compound, symmetry, functional, lattice constant a [Å], lab value
TmIn3, Pm-3m, BLYP, 4.739, a = 4.561 Å (ordered Cu3Au type)